Compound, System, Theory, Remark, "Permeation activation energy EP (maximum along the most favorable pathway through the glass, measured from the free gas) [eV]", "Activation energy for diffusion, from the most stable site to the top of the easiest path through the glass [eV]"
amorphous SiO2, "one Ne atom, at one cell's bottleneck, in a ring of 7 Si and 7 O atoms, centred 2.05 Å from the nearest atom of the undisturbed glass, closest contact Ne to O 2.49 Å", r2SCAN on r2SCAN+rVV10 geometries, not checked against measurements; a learned potential made the glass, 0.36, 0.43